α-Ti$_3$SiC$_2$ / LAK (remark: not checked against measurements) / ballistic conductance per unit area across the (0001) plane: 0.483 ×10¹⁵ S/m² / ballistic conductance per unit area across the (10$\bar{1}$0) plane: 0.472 ×10¹⁵ S/m² / ballistic conductance per unit area across the (11$\bar{2}$0) plane: 0.474 ×10¹⁵ S/m² / ballistic conductance per unit area across the (10$\bar{1}$1) plane: 0.482 ×10¹⁵ S/m² / mean ballistic G/A, averaged over all planes: 0.505 ×10¹⁵ S/m²
ZrIrSn (P-62m), r2SCAN structure / LAK / ballistic conductance per unit area across the (0001) plane: 0.359 ×10¹⁵ S/m² / ballistic conductance per unit area across the (10$\bar{1}$0) plane: 0.0394 ×10¹⁵ S/m² / ballistic conductance per unit area across the (11$\bar{2}$0) plane: 0.0396 ×10¹⁵ S/m² / ballistic conductance per unit area across the (10$\bar{1}$1) plane: 0.310 ×10¹⁵ S/m²
orthorhombic SrSn$_4$ (Cmcm), after r2SCAN structural relaxation, unit cell with a < c < b / r²SCAN+SOC / ballistic conductance per unit area across the (001) plane: 0.422 ×10¹⁵ S/m² / ballistic conductance per unit area across the (100) plane: 0.544 ×10¹⁵ S/m² / ballistic conductance per unit area across the (010) plane: 0.439 ×10¹⁵ S/m² / ballistic conductance per unit area across the (110) plane: 0.535 ×10¹⁵ S/m² / ballistic conductance per unit area across the (101) plane: 0.510 ×10¹⁵ S/m² / ballistic conductance per unit area across the (011) plane: 0.420 ×10¹⁵ S/m²
tetragonal BaPd$_2$P$_2$ (P4/mmm), crystal structure from r2SCAN / DFT (PBEsol) / ballistic conductance per unit area across the (001) plane: 0.258 ×10¹⁵ S/m² / ballistic conductance per unit area across the (100) plane: 0.335 ×10¹⁵ S/m² / ballistic conductance per unit area across the (110) plane: 0.404 ×10¹⁵ S/m² / ballistic conductance per unit area across the (101) plane: 0.339 ×10¹⁵ S/m² / ballistic conductance per unit area across the (111) plane: 0.381 ×10¹⁵ S/m²
ZrCo2Si2 (I4/mmm), r2SCAN structure / LAK / ballistic conductance per unit area across the (001) plane: 0.700 ×10¹⁵ S/m² / ballistic conductance per unit area across the (100) plane: 0.484 ×10¹⁵ S/m² / ballistic conductance per unit area across the (110) plane: 0.464 ×10¹⁵ S/m² / ballistic conductance per unit area across the (101) plane: 0.517 ×10¹⁵ S/m² / ballistic conductance per unit area across the (111) plane: 0.492 ×10¹⁵ S/m²
rhombohedral Zr$_3$O (R32), crystal structure from r2SCAN / LAK / ballistic conductance per unit area across the (0001) plane: 0.213 ×10¹⁵ S/m² / ballistic conductance per unit area across the (10$\bar{1}$0) plane: 0.131 ×10¹⁵ S/m² / ballistic conductance per unit area across the (11$\bar{2}$0) plane: 0.131 ×10¹⁵ S/m² / ballistic conductance per unit area across the (10$\bar{1}$1) plane: 0.135 ×10¹⁵ S/m²
rhombohedral Mg$_2$Ni$_3$P (R$\bar{3}$m) / TASK (remark: not checked against measurements) / ballistic conductance per unit area across the (0001) plane: 0.975 ×10¹⁵ S/m² / ballistic conductance per unit area across the (10$\bar{1}$0) plane: 0.550 ×10¹⁵ S/m² / ballistic conductance per unit area across the (11$\bar{2}$0) plane: 0.539 ×10¹⁵ S/m² / ballistic conductance per unit area across the (10$\bar{1}$1) plane: 0.592 ×10¹⁵ S/m² / mean ballistic G/A, averaged over all planes: 0.713 ×10¹⁵ S/m²
orthorhombic CaNiGe$_2$ (Cmcm), r²SCAN geometry, c < a < b setting / r²SCAN+SOC / ballistic conductance per unit area across the (001) plane: 0.651 ×10¹⁵ S/m² / ballistic conductance per unit area across the (100) plane: 0.541 ×10¹⁵ S/m² / ballistic conductance per unit area across the (010) plane: 0.420 ×10¹⁵ S/m² / ballistic conductance per unit area across the (110) plane: 0.541 ×10¹⁵ S/m² / ballistic conductance per unit area across the (101) plane: 0.598 ×10¹⁵ S/m² / ballistic conductance per unit area across the (011) plane: 0.641 ×10¹⁵ S/m²
tetragonal Pd$_5$GaAs (P4/mmm), crystal structure from r2SCAN / DFT (PBEsol) / ballistic conductance per unit area across the (001) plane: 0.220 ×10¹⁵ S/m² / ballistic conductance per unit area across the (100) plane: 0.177 ×10¹⁵ S/m² / ballistic conductance per unit area across the (110) plane: 0.184 ×10¹⁵ S/m² / ballistic conductance per unit area across the (101) plane: 0.187 ×10¹⁵ S/m² / ballistic conductance per unit area across the (111) plane: 0.184 ×10¹⁵ S/m²
tetragonal Zr$_2$PdH$_2$ (I4/mmm), crystal structure from r2SCAN / r2SCAN meta-GGA / ballistic conductance per unit area across the (001) plane: 0.745 ×10¹⁵ S/m² / ballistic conductance per unit area across the (100) plane: 0.778 ×10¹⁵ S/m² / ballistic conductance per unit area across the (110) plane: 0.800 ×10¹⁵ S/m² / ballistic conductance per unit area across the (101) plane: 0.791 ×10¹⁵ S/m² / ballistic conductance per unit area across the (111) plane: 0.810 ×10¹⁵ S/m²
cubic Ti$_4$P$_3$ (I$\bar{4}$3d), crystal structure from r2SCAN / HSE06 hybrid DFT / ballistic conductance per unit area across the (001) plane: 0.454 ×10¹⁵ S/m² / ballistic conductance per unit area across the (110) plane: 0.444 ×10¹⁵ S/m² / ballistic conductance per unit area across the (111) plane: 0.458 ×10¹⁵ S/m²
RhSn4 (I41/acd), r2SCAN structure / HSE06 hybrid DFT / ballistic conductance per unit area across the (001) plane: 0.270 ×10¹⁵ S/m² / ballistic conductance per unit area across the (100) plane: 0.330 ×10¹⁵ S/m² / ballistic conductance per unit area across the (110) plane: 0.349 ×10¹⁵ S/m² / ballistic conductance per unit area across the (101) plane: 0.335 ×10¹⁵ S/m² / ballistic conductance per unit area across the (111) plane: 0.350 ×10¹⁵ S/m²